Relaxed structures from a DFT study of these cases:
- a Si vacancy with added H near the interface of nitrided SiO2 on 4H-SiC(11-20)
- a Si vacancy near the interface of nitrided SiO2 on 4H-SiC(11-20)

They can include metastable forms and reference structures, such as a clean host or a free molecule. Learned potentials proposed many of the starting structures, and made any amorphous part.

A periodic cell (C68H5N12O60Si106, net moment 1 μB), relaxed in r2SCAN:
251
Lattice="10.6618 0 0 0 10.0772 0 0.2082 1.0451 27.3764" pbc="T T T"
Si 2.628 0.172 0.599
C 2.717 2.133 0.563
Si 0.94 2.883 0.636
Si 8.008 0.403 0.728
Si 9.941 5.389 0.682
Si 6.188 7.821 0.712
C 6.295 9.694 0.702
Si 6.261 2.857 0.784
Si 4.58 5.29 0.78
Si 0.927 7.844 0.769
N 0.998 9.607 0.848
N 7.846 2.154 0.908
N 0.867 4.646 0.85
N 6.205 4.609 0.898
N 4.615 7.042 0.909
N 10.001 7.139 0.898
C 0.033 2.131 2.132
C 8.925 4.671 2.125
C 3.61 9.662 2.129
Si 0.067 0.241 2.169
Si 5.367 0.267 2.201
C 5.34 2.15 2.246
Si 3.575 2.748 2.204
Si 8.904 2.78 2.177
C 3.574 4.645 2.221
Si 1.81 5.276 2.202
Si 7.156 5.288 2.199
C 1.865 7.157 2.217
C 7.196 7.175 2.152
Si 3.636 7.756 2.21
Si 8.971 7.802 2.18
C 8.954 9.704 2.158
Si 2.711 0.222 3.712
Si 8.06 0.252 3.735
C 2.685 2.121 3.728
Si 0.91 2.755 3.722
C 0.925 4.648 3.746
Si 9.812 5.286 3.727
C 9.82 7.187 3.749
Si 6.289 7.803 3.733
C 0.929 9.69 3.738
C 6.277 9.695 3.729
C 8.055 2.154 3.751
Si 6.263 2.771 3.765
C 6.276 4.665 3.76
Si 4.485 5.277 3.764
C 4.508 7.178 3.769
Si 0.947 7.797 3.75
Si 0.051 0.243 5.281
Si 5.385 0.243 5.274
C 0.041 2.136 5.274
C 5.373 2.139 5.29
Si 3.591 2.754 5.277
Si 8.929 2.765 5.291
C 3.595 4.644 5.292
C 8.929 4.654 5.274
Si 1.817 5.276 5.282
Si 7.154 5.287 5.293
C 1.831 7.173 5.281
C 7.164 7.181 5.276
Si 3.609 7.8 5.294
Si 8.938 7.804 5.285
C 3.605 9.689 5.266
C 8.936 9.693 5.278
C 2.709 2.136 6.822
C 8.039 2.141 6.83
Si 0.931 2.759 6.815
Si 6.262 2.765 6.827
C 0.931 4.647 6.819
C 6.265 4.654 6.83
Si 4.489 5.279 6.829
Si 9.819 5.284 6.819
C 4.493 7.176 6.835
C 9.823 7.178 6.821
Si 0.939 7.8 6.81
Si 6.267 7.805 6.813
C 0.939 9.689 6.823
C 6.267 9.692 6.813
Si 2.715 10.318 6.817
Si 8.044 10.324 6.82
C 1.833 7.173 8.334
C 7.148 7.183 8.345
C 5.375 2.139 8.357
C 10.703 2.135 8.354
Si 3.601 2.76 8.366
Si 8.926 2.761 8.372
C 3.6 4.652 8.367
C 8.927 4.651 8.36
Si 1.822 5.278 8.351
Si 7.152 5.29 8.367
Si 3.608 7.801 8.372
Si 8.923 7.802 8.355
C 3.605 9.688 8.363
C 8.933 9.691 8.359
Si 5.385 10.323 8.358
Si 10.707 10.322 8.364
Si 0.922 7.803 9.84
C 2.705 2.133 9.909
C 8.041 2.139 9.919
Si 0.927 2.748 9.895
Si 6.259 2.764 9.898
C 0.925 4.637 9.881
C 6.269 4.65 9.904
Si 4.499 5.276 9.906
Si 9.81 5.28 9.899
C 4.503 7.176 9.939
C 9.825 7.176 9.877
Si 6.279 7.821 9.909
C 0.94 9.688 9.911
C 6.272 9.699 9.886
Si 2.718 10.319 9.908
Si 8.05 10.32 9.908
C 7.277 7.123 11.287
C 1.803 7.171 11.332
C 10.713 2.125 11.44
C 5.373 2.163 11.421
Si 3.596 2.752 11.448
C 3.605 4.64 11.43
Si 1.824 5.257 11.393
Si 7.152 5.29 11.447
Si 3.554 7.825 11.421
Si 8.975 7.818 11.44
C 8.947 9.699 11.45
Si 8.925 2.746 11.473
C 8.932 4.638 11.456
C 3.605 9.7 11.46
Si 5.421 10.311 11.452
Si 10.715 10.31 11.467
Si 1.013 7.804 12.874
C 6.289 9.784 12.946
C 2.681 2.132 13.045
Si 0.907 2.705 13.003
Si 6.253 2.772 12.985
C 0.947 4.614 12.959
C 6.255 4.713 13.032
Si 4.437 5.227 13.011
Si 9.858 5.282 12.961
C 9.929 7.17 12.974
Si 2.722 10.338 13.006
Si 8.03 10.282 13.012
C 8.04 2.151 13.052
C 3.939 7.047 13.13
C 0.974 9.667 13.082
H 6.735 7.636 13.938
N 2.33 7.025 13.978
N 10.602 2.003 14.329
N 5.257 2.166 14.295
N 3.514 4.547 14.339
Si 1.95 5.294 14.36
N 9.026 9.589 14.353
Si 5.414 10.47 14.352
Si 3.667 2.816 14.495
Si 9.017 2.771 14.541
Si 7.268 5.372 14.497
N 7.43 7.096 14.456
Si 8.991 7.837 14.466
C 3.67 9.776 14.53
C 9.043 4.678 14.564
Si 10.607 10.329 14.565
Si 3.705 7.974 14.654
H 3.184 10.19 15.422
O 6.329 10.082 15.622
O 1.008 5.286 15.69
H 8.448 2.278 15.815
O 6.485 4.854 15.822
O 9.774 7.154 15.755
Si 10.043 5.538 15.909
O 3.156 2.486 16.026
O 4.178 7.393 16.062
O 0.474 9.884 16.079
O 4.19 4.668 17.143
Si 5.779 5.016 17.244
Si 6.467 10.023 17.192
Si 3.373 3.303 17.428
O 9.642 5.063 17.402
Si 4.736 7.602 17.576
O 7.874 9.372 17.577
Si 0.582 9.945 17.714
O 6.483 1.425 17.788
O 5.918 6.53 17.784
O 5.263 9.109 17.77
O 0.478 1.417 18.133
O 1.941 3.581 18.097
O 2.003 9.352 18.224
O 6.439 3.992 18.294
O 4.261 2.478 18.515
O 3.548 7.325 18.628
O 10.141 9.139 18.605
Si 5.867 2.551 18.737
Si 0.996 2.647 19.024
Si 9.933 5.014 18.992
Si 8.58 9.277 19.021
O 0.488 6.033 19.346
O 10.363 3.519 19.44
Si 2.769 8.521 19.394
O 7.919 8.004 19.766
O 8.659 5.478 19.89
O 8.298 10.565 19.976
O 3.899 9.423 20.105
O 6.329 2.307 20.248
O 1.868 2.146 20.286
O 1.789 7.933 20.539
Si 0.68 6.791 20.77
Si 8.449 6.848 20.753
Si 7.235 1.188 20.989
O 9.907 7.392 21.236
Si 4.569 9.816 21.518
O 6.163 10.141 21.484
Si 2.374 1.847 21.778
O 3.784 1.083 21.936
O 1.059 5.723 21.932
O 7.464 6.611 22.004
O 8.084 1.957 22.138
O 1.191 0.974 22.475
O 4.303 8.588 22.537
O 2.621 3.2 22.635
O 9.695 4.126 22.655
O 7.013 4.215 22.936
Si 8.341 3.281 23.047
Si 0.189 5.165 23.186
Si 6.845 5.795 23.277
O 5.309 6.308 23.541
Si 4.942 7.882 23.84
O 10.183 6.384 23.98
O 6.394 8.535 24.053
Si 1.027 10.844 24.072
Si 2.308 3.402 24.211
O 1.196 4.554 24.284
O 10.137 10.723 24.435
O 1.912 9.586 24.523
O 8.597 2.798 24.58
O 7.693 5.994 24.653
O 1.65 2.06 24.825
O 7.559 10.533 25.009
O 3.605 3.748 25.091
Si 9.094 6.671 25.118
O 4.009 8.218 25.134
O 8.884 8.27 25.056
Si 8.898 1.337 25.196
Si 7.427 8.944 25.198
Si 2.851 9.169 25.772
Si 4.041 3.996 26.623
O 9.524 6.126 26.581
O 6.894 8.407 26.62
O 3.392 10.489 26.616
O 9.168 1.314 26.783
O 5.593 3.477 26.831
H 0.404 3.616 26.779
O 4.107 5.625 26.846
O 1.883 8.367 26.793
H 5.963 11.086 27.188

A periodic cell (C68H5N12O60Si106, net moment 1 μB), relaxed in r2SCAN:
251
Lattice="10.6618 0 0 0 10.0772 0 0.2082 1.0451 27.3764" pbc="T T T"
Si 2.624 0.169 0.592
C 2.713 2.131 0.557
Si 0.936 2.88 0.629
Si 8.005 0.4 0.721
Si 9.938 5.386 0.675
Si 6.184 7.818 0.705
C 6.291 9.691 0.697
Si 6.257 2.854 0.778
N 0.863 4.643 0.844
Si 4.577 5.287 0.774
Si 0.924 7.841 0.761
N 0.994 9.605 0.842
N 7.842 2.151 0.903
N 6.201 4.606 0.892
N 4.611 7.039 0.903
N 9.998 7.137 0.892
C 0.029 2.127 2.126
C 8.922 4.668 2.118
C 7.192 7.172 2.146
C 3.606 9.659 2.123
Si 0.063 0.238 2.163
Si 5.364 0.264 2.195
C 5.336 2.147 2.24
Si 3.571 2.745 2.197
Si 8.9 2.777 2.17
C 3.57 4.642 2.215
Si 1.806 5.273 2.195
Si 7.152 5.285 2.192
C 1.861 7.153 2.211
Si 3.632 7.753 2.204
Si 8.967 7.799 2.173
C 8.95 9.7 2.152
Si 2.706 0.218 3.706
Si 8.056 0.248 3.729
C 2.681 2.118 3.722
C 8.051 2.151 3.745
Si 0.906 2.751 3.715
C 0.921 4.644 3.739
Si 9.808 5.283 3.72
C 9.816 7.184 3.742
Si 0.943 7.793 3.743
Si 6.284 7.799 3.727
C 0.925 9.686 3.732
C 6.273 9.691 3.724
Si 6.259 2.767 3.758
C 6.272 4.661 3.754
Si 4.481 5.274 3.757
C 4.503 7.175 3.763
Si 0.047 0.239 5.274
Si 5.381 0.239 5.268
C 5.368 2.135 5.284
C 10.699 2.132 5.268
Si 3.587 2.75 5.271
Si 8.925 2.761 5.284
C 3.59 4.64 5.286
C 8.925 4.651 5.268
Si 1.812 5.272 5.275
Si 7.15 5.283 5.286
C 1.826 7.169 5.274
C 7.16 7.177 5.27
Si 3.604 7.796 5.287
Si 8.934 7.8 5.279
C 3.6 9.685 5.261
C 8.931 9.689 5.273
C 2.704 2.131 6.817
C 8.035 2.137 6.824
Si 0.927 2.755 6.809
Si 6.258 2.761 6.82
C 0.927 4.643 6.812
C 6.261 4.649 6.822
Si 4.484 5.274 6.822
Si 9.814 5.28 6.812
C 4.488 7.171 6.829
C 9.818 7.174 6.815
Si 0.935 7.795 6.803
Si 6.262 7.801 6.806
C 0.933 9.684 6.818
C 6.262 9.688 6.808
Si 2.709 10.314 6.81
Si 8.04 10.32 6.815
C 10.699 2.131 8.349
Si 1.817 5.273 8.344
C 1.828 7.169 8.327
C 7.144 7.178 8.339
Si 8.92 7.797 8.349
Si 5.378 10.319 8.348
C 5.371 2.135 8.353
Si 3.595 2.757 8.36
Si 8.922 2.758 8.366
C 3.596 4.647 8.36
C 8.923 4.647 8.353
Si 7.148 5.282 8.36
Si 3.602 7.795 8.365
C 3.6 9.684 8.358
C 8.928 9.686 8.355
Si 10.703 10.318 8.359
Si 0.915 7.796 9.833
C 2.702 2.128 9.906
C 8.038 2.134 9.913
Si 0.921 2.745 9.891
Si 6.258 2.763 9.889
C 0.92 4.632 9.874
C 6.266 4.645 9.894
Si 4.495 5.269 9.9
Si 9.805 5.275 9.895
C 4.497 7.17 9.932
C 9.819 7.172 9.869
Si 6.269 7.813 9.896
C 0.933 9.683 9.906
C 6.266 9.694 9.884
Si 2.709 10.315 9.9
Si 8.05 10.316 9.904
C 7.282 7.112 11.268
C 1.794 7.166 11.323
C 10.708 2.12 11.436
C 5.374 2.161 11.424
Si 3.587 2.754 11.447
C 3.6 4.636 11.423
C 8.93 4.633 11.45
Si 1.818 5.251 11.388
Si 7.15 5.281 11.444
Si 3.539 7.813 11.411
Si 8.982 7.805 11.447
Si 5.392 10.34 11.414
Si 8.921 2.748 11.467
C 3.602 9.694 11.457
C 8.939 9.695 11.45
Si 10.714 10.305 11.467
Si 1.003 7.798 12.87
C 2.676 2.128 13.042
C 8.027 2.154 13.048
Si 0.898 2.704 13.003
Si 6.255 2.81 12.981
C 0.945 4.612 12.95
C 6.249 4.717 13.015
Si 4.439 5.232 13.005
Si 9.85 5.283 12.964
C 9.927 7.168 12.966
C 6.278 9.811 12.955
Si 2.716 10.334 13.008
Si 8.075 10.312 13.025
C 3.916 7.042 13.125
H 6.258 8.72 13.1
C 0.973 9.662 13.079
N 2.344 7.025 13.955
N 10.594 1.995 14.321
N 5.252 2.182 14.28
N 3.509 4.55 14.33
N 9.02 9.592 14.348
Si 1.944 5.297 14.353
N 7.385 7.128 14.378
Si 5.389 10.522 14.398
Si 3.654 2.828 14.49
Si 9.015 2.787 14.546
Si 7.265 5.468 14.475
Si 8.905 7.808 14.456
C 3.677 9.77 14.532
C 9.044 4.675 14.556
Si 10.598 10.319 14.567
Si 3.717 7.959 14.659
H 3.173 10.166 15.423
O 6.337 10.104 15.621
O 1.008 5.3 15.681
O 9.792 7.178 15.733
H 8.441 2.274 15.81
O 6.475 4.864 15.779
Si 10.035 5.563 15.891
O 3.167 2.482 16.022
O 4.137 7.382 16.079
O 0.48 9.885 16.076
O 4.197 4.668 17.129
Si 5.792 5.015 17.206
Si 6.472 10.013 17.194
Si 3.381 3.308 17.424
O 9.645 5.082 17.39
Si 4.736 7.588 17.577
O 7.88 9.368 17.574
Si 0.587 9.94 17.71
O 6.478 1.411 17.796
O 5.923 6.523 17.772
O 5.263 9.099 17.752
O 0.488 1.413 18.13
O 1.946 3.582 18.085
O 2.007 9.339 18.216
O 6.454 3.986 18.255
O 4.267 2.487 18.515
O 3.563 7.319 18.648
O 10.146 9.14 18.606
Si 5.876 2.559 18.727
Si 0.997 2.652 19.013
Si 9.936 5.022 18.976
Si 8.586 9.279 19.019
O 0.494 6.035 19.343
O 10.363 3.524 19.421
Si 2.773 8.519 19.393
O 7.92 8.011 19.768
O 8.664 5.482 19.881
O 8.301 10.571 19.969
O 3.896 9.437 20.097
O 6.345 2.329 20.239
O 1.867 2.156 20.28
O 1.792 7.938 20.541
Si 8.452 6.849 20.747
Si 0.683 6.793 20.767
Si 7.239 1.2 20.978
O 9.91 7.393 21.234
Si 4.569 9.828 21.509
O 6.162 10.156 21.471
Si 2.371 1.853 21.77
O 3.782 1.092 21.932
O 1.062 5.726 21.931
O 7.467 6.611 21.998
O 8.088 1.96 22.134
O 1.19 0.978 22.468
O 4.307 8.597 22.527
O 2.615 3.205 22.631
O 9.695 4.13 22.653
O 7.013 4.216 22.933
Si 8.342 3.284 23.043
Si 0.19 5.169 23.183
Si 6.844 5.798 23.27
O 5.308 6.312 23.531
Si 4.942 7.887 23.829
O 10.182 6.388 23.977
O 6.394 8.538 24.046
Si 1.024 10.845 24.063
Si 2.303 3.404 24.206
O 1.193 4.557 24.284
O 10.133 10.723 24.427
O 1.908 9.587 24.517
O 8.595 2.8 24.576
O 7.689 5.997 24.647
O 1.645 2.061 24.82
O 7.556 10.535 25.007
O 3.602 3.745 25.085
Si 9.091 6.672 25.112
O 4.007 8.22 25.123
O 8.882 8.272 25.055
Si 8.896 1.338 25.19
Si 7.425 8.946 25.193
Si 2.848 9.169 25.762
Si 4.037 3.993 26.617
O 9.52 6.124 26.575
O 6.889 8.406 26.613
O 3.389 10.488 26.609
O 9.167 1.313 26.778
O 5.589 3.474 26.826
H 0.4 3.612 26.773
O 4.103 5.622 26.84
O 1.881 8.366 26.785
H 5.96 11.083 27.183

A periodic cell (C68H5N12O60Si106, charge -1, net moment 2 μB), relaxed in r2SCAN:
251
Lattice="10.6618 0 0 0 10.0772 0 0.2082 1.0451 27.3764" pbc="T T T"
Si 2.632 0.171 0.599
C 2.72 2.132 0.56
Si 0.944 2.882 0.637
Si 8.012 0.403 0.728
Si 9.947 5.387 0.682
Si 6.194 7.818 0.711
C 6.299 9.691 0.699
Si 6.263 2.855 0.783
N 0.872 4.645 0.849
Si 4.584 5.288 0.778
Si 0.933 7.842 0.77
N 1.002 9.606 0.846
N 7.849 2.154 0.906
N 6.208 4.608 0.894
N 4.619 7.04 0.902
N 10.006 7.138 0.895
C 0.037 2.129 2.129
C 8.93 4.669 2.121
C 7.201 7.173 2.148
C 3.615 9.661 2.125
Si 0.072 0.24 2.171
Si 5.372 0.265 2.2
C 5.343 2.148 2.242
Si 3.578 2.746 2.204
Si 8.907 2.779 2.177
C 3.578 4.644 2.217
Si 1.815 5.274 2.204
Si 7.16 5.286 2.198
C 1.87 7.155 2.217
Si 3.642 7.754 2.208
Si 8.976 7.801 2.181
C 8.958 9.702 2.154
Si 2.715 0.221 3.712
Si 8.065 0.25 3.737
C 2.689 2.12 3.724
C 8.059 2.153 3.748
Si 0.913 2.754 3.724
C 0.93 4.647 3.745
Si 9.817 5.285 3.729
C 9.825 7.186 3.746
Si 6.294 7.801 3.733
C 0.933 9.689 3.736
C 6.281 9.693 3.725
Si 6.266 2.769 3.765
C 6.281 4.663 3.756
Si 4.49 5.276 3.764
C 4.512 7.177 3.762
Si 0.953 7.796 3.755
Si 0.055 0.241 5.285
Si 5.389 0.242 5.275
C 0.045 2.136 5.272
C 5.376 2.137 5.285
Si 3.595 2.753 5.278
Si 8.933 2.764 5.293
C 3.599 4.643 5.287
C 8.934 4.653 5.272
Si 1.821 5.275 5.288
Si 7.159 5.285 5.293
C 1.836 7.173 5.283
C 7.171 7.18 5.27
Si 3.615 7.798 5.291
Si 8.945 7.802 5.288
C 3.609 9.688 5.26
C 8.94 9.691 5.276
C 2.711 2.135 6.816
C 8.043 2.14 6.827
Si 0.934 2.759 6.821
Si 6.265 2.764 6.828
C 0.936 4.648 6.82
C 6.27 4.653 6.823
Si 4.492 5.279 6.829
Si 9.824 5.283 6.824
C 4.499 7.175 6.821
C 9.83 7.177 6.818
Si 0.945 7.798 6.824
Si 6.274 7.803 6.812
C 0.941 9.688 6.823
C 6.272 9.69 6.808
Si 2.717 10.318 6.817
Si 8.05 10.322 6.824
C 1.838 7.174 8.345
C 7.162 7.18 8.336
C 5.376 2.137 8.351
C 10.708 2.135 8.355
Si 3.601 2.761 8.367
Si 8.931 2.761 8.376
C 3.603 4.65 8.358
C 8.934 4.65 8.357
Si 1.826 5.279 8.364
Si 7.158 5.286 8.369
Si 3.612 7.8 8.364
Si 8.94 7.798 8.364
C 3.605 9.69 8.353
C 8.938 9.689 8.358
Si 5.384 10.322 8.353
Si 10.714 10.319 8.375
C 2.707 2.135 9.905
C 8.041 2.135 9.911
Si 0.929 2.756 9.906
Si 6.262 2.767 9.894
C 0.935 4.643 9.891
C 6.271 4.647 9.892
Si 4.5 5.279 9.903
Si 9.818 5.278 9.91
C 4.505 7.178 9.895
C 9.843 7.174 9.88
Si 0.949 7.797 9.886
Si 6.273 7.812 9.894
C 0.942 9.686 9.915
C 6.272 9.695 9.879
Si 2.717 10.319 9.909
Si 8.053 10.317 9.912
C 7.286 7.106 11.257
C 10.708 2.126 11.438
C 5.377 2.163 11.417
C 3.614 4.649 11.425
C 8.932 4.629 11.448
Si 1.834 5.271 11.427
C 1.837 7.179 11.397
Si 3.619 7.809 11.435
C 3.607 9.704 11.445
C 8.939 9.694 11.449
Si 5.39 10.345 11.412
Si 8.922 2.746 11.474
Si 3.591 2.768 11.453
Si 7.154 5.277 11.453
Si 8.981 7.803 11.453
Si 10.716 10.307 11.481
C 6.274 9.811 12.947
C 2.669 2.145 13.034
C 8.025 2.136 13.046
Si 0.894 2.723 13.012
Si 6.254 2.794 12.985
C 0.938 4.628 12.969
C 6.269 4.68 13.013
Si 4.485 5.283 12.996
Si 9.844 5.286 12.968
C 4.344 7.116 12.999
C 9.901 7.17 12.956
Si 0.993 7.786 12.971
Si 2.708 10.338 13.005
Si 8.069 10.298 13.031
H 6.224 8.72 13.081
C 0.957 9.674 13.074
N 2.014 7.111 14.245
N 10.586 1.997 14.32
N 5.221 2.178 14.266
N 3.495 4.618 14.314
Si 1.895 5.367 14.406
N 7.382 7.106 14.403
N 9.016 9.577 14.353
Si 5.344 10.501 14.381
Si 9.006 2.777 14.541
Si 3.64 2.881 14.469
Si 7.257 5.446 14.474
Si 3.598 7.843 14.502
Si 8.904 7.784 14.459
C 3.656 9.706 14.491
C 9.023 4.657 14.551
Si 10.592 10.32 14.556
H 3.134 10.066 15.387
O 6.338 10.154 15.597
O 0.956 5.121 15.733
O 9.791 7.133 15.732
H 8.432 2.262 15.805
O 6.46 4.831 15.777
Si 10.015 5.513 15.897
O 4.151 7.326 15.937
O 3.139 2.512 15.999
O 0.457 9.901 16.079
O 4.166 4.671 17.135
Si 5.763 5.014 17.191
Si 6.419 10.003 17.165
Si 3.344 3.314 17.408
O 9.566 5.065 17.401
Si 4.675 7.569 17.436
O 7.814 9.339 17.577
O 5.876 6.53 17.736
O 5.185 9.087 17.653
Si 0.553 9.955 17.703
O 6.434 1.38 17.826
O 0.422 1.424 18.138
O 1.916 3.577 18.095
O 1.976 9.398 18.246
O 6.414 3.983 18.254
O 4.226 2.485 18.505
O 3.487 7.316 18.511
O 10.108 9.141 18.588
Si 5.833 2.555 18.719
Si 0.958 2.655 19.011
Si 9.893 5.018 18.972
Si 8.549 9.28 19.003
O 0.457 6.033 19.322
Si 2.769 8.498 19.337
O 10.333 3.531 19.442
O 7.906 8.022 19.793
O 8.64 5.485 19.906
O 8.277 10.581 19.951
O 3.935 9.348 20.067
O 6.303 2.332 20.24
O 1.824 2.154 20.283
O 1.806 7.906 20.505
Si 0.678 6.785 20.738
Si 8.45 6.86 20.758
Si 7.214 1.203 20.958
O 9.916 7.396 21.233
Si 4.566 9.789 21.477
O 6.153 10.148 21.465
Si 2.357 1.834 21.753
O 3.754 1.046 21.875
O 1.054 5.714 21.907
O 7.479 6.625 22.025
O 8.067 1.959 22.121
O 1.179 0.972 22.476
O 4.308 8.584 22.53
O 2.642 3.171 22.63
O 9.694 4.116 22.645
O 7.013 4.219 22.935
Si 8.336 3.276 23.03
Si 0.19 5.159 23.162
Si 6.85 5.798 23.28
O 5.313 6.308 23.546
Si 4.945 7.883 23.833
O 10.184 6.37 23.973
O 6.397 8.535 24.053
Si 1.026 10.842 24.07
Si 2.314 3.393 24.197
O 1.205 4.548 24.255
O 10.138 10.717 24.44
O 1.913 9.586 24.523
O 8.592 2.79 24.565
O 7.694 5.987 24.662
O 1.648 2.059 24.824
O 8.889 8.263 25.049
O 7.562 10.527 25.011
O 3.604 3.744 25.088
Si 9.1 6.662 25.113
O 4.011 8.221 25.128
Si 8.897 1.336 25.192
Si 7.433 8.938 25.196
Si 2.854 9.17 25.769
Si 4.042 3.994 26.62
O 9.535 6.124 26.577
O 6.904 8.402 26.619
O 3.395 10.491 26.611
O 9.168 1.32 26.779
O 5.595 3.476 26.827
H 0.41 3.618 26.777
O 4.111 5.623 26.842
O 1.889 8.367 26.792
H 5.968 11.084 27.185
